B3LYP-D4/C-PCM with 12 explicit outer waters predicts that [Zn(NO₃)(H₂O)₅]⁺ dissolved in water (octahedral, singlet, ligand bound by 1 O; ligand, in any protonation state: nitrate) has a d_av(Zn–O_ligand) of 2.225 Å, a mean bond length ⟨Zn–O_w⟩ of 2.122 Å, a number of H-bonds donated to outer-shell waters of 9 and a hydrogen-bond number N_HB (donor: outer waters, acceptor: solute) of 5.